Computed values

PET-MAD-S 1.6 (machine-learned potential) predicts that CaHgBi (F-43m) (remark: without LO-TO splitting) has a highest phonon wavenumber at q = 0 (without LO–TO splitting) of 133 cm-1. r²SCAN predicts that ordered Hf0.5Ti0.5SiO4 (Pmmm, #47) (-1.5% (010) biaxial strain) has an effective mass of electrons of 0.83 m₀. PET-OMat-S (machine-learned potential) predicts that ScRh3Co3P4 (Pm, #6) (-3.6% strain along the [010] axis, no transverse cell relaxation) has a strain energy per atom of 15.30 meV/atom and a uniaxial normal stress (compression negative) of -11.10 GPa. GGA-PBE gives Sr2CuAsO6 (Fm-3m) (remark: doubtful: it includes the strain energy of another functional's geometry) a heat of formation of -1.65 eV/atom.